Comparing methods with experiment: density

Zn2(TeO3)Br2 (Pccn): experiment: 4.725 g/cm³ (orthorhombic, single crystal, calculated from X-ray cell) | calculated: r2SCAN+rVV10 4.84 g/cm³
K2ThMo3O12 (C2/c): experiment: 4.75 g/cm³ (monoclinically distorted scheelite, experimental) | calculated: DFT-r2SCAN 4.72 g/cm³
EuMgF4 (Cmcm): experiment: 5.21 g/cm³ (X-ray density, X-ray powder diffraction) | calculated: DFT-r2SCAN 5.2 g/cm³
ThB4 (P4/mbm): experiment: 8.45 g/cm³ (tetragonal); 8.4 g/cm³; 8.54 g/cm³ (tetragonal) | calculated: DFT-r2SCAN 8.42 g/cm³; DFT-PBE 8.44 g/cm³; r2SCAN+rVV10 8.45 g/cm³
rock-salt MnSe: experiment: 5.45 g/cm³; 5.55 g/cm³ (288 K); 5.35 g/cm³ (cubic); 5.59 g/cm³ (cubic, 288 K) | calculated: r2SCAN+U 5.43 g/cm³; r2SCAN+rVV10 5.66 g/cm³; DFT-r2SCAN 5.58 g/cm³; DFT-PBE 5.66 g/cm³; DFT-HSE06 5.47 g/cm³
AlB2-type YbB2: experiment: 9.47 g/cm³ (hexagonal, theoretical (X-ray) density) | calculated: DFT-r2SCAN 9.32 g/cm³; DFT-PBE 9.31 g/cm³
monoclinic Ga2S3: experiment: 3.7 g/cm³ | calculated: DFT (LDA) 3.793 g/cm³; DFT-r2SCAN 3.56 g/cm³; DFT-PBE 3.422 g/cm³; DFT-HSE06 3.51 g/cm³; DFT-PBEsol 3.686 g/cm³
NbTe2 (R-3m): experiment: 7.62 g/cm³ (rhombohedral, distorted octahedral) | calculated: r2SCAN+rVV10 7.01 g/cm³
Cr2Al (I4/mmm): experiment: 5.633 g/cm³ (X-ray) | calculated: DFT-r2SCAN 5.42 g/cm³
pyrite-type PtP2 (Pa-3): experiment: 9.245 g/cm³ (x-ray); 9.25 g/cm³ (pyrite) | calculated: DFT-PBEsol 9.248 g/cm³; DFT-PBE 8.97 g/cm³; HSE06+D3 9.55 g/cm³; DFT-HSE06 9.243 g/cm³; DFT-r2SCAN 9.1 g/cm³
Ti2InN (P63/mmc): experiment: 6.54 g/cm³ (hexagonal, X-ray density) | calculated: DFT-r2SCAN 6.52 g/cm³; DFT (LDA) 6.837 g/cm³; DFT-PBE 6.41 g/cm³; DFT-PBEsol 6.652 g/cm³; DFT-HSE06 6.6 g/cm³
TlMnF3 (Pm-3m): experiment: 6.79 g/cm³ (cubic perovskite) | calculated: DFT-PBEsol 7.052 g/cm³; DFT-HSE06 6.74 g/cm³; r2SCAN+U 6.88 g/cm³; DFT-r2SCAN 6.94 g/cm³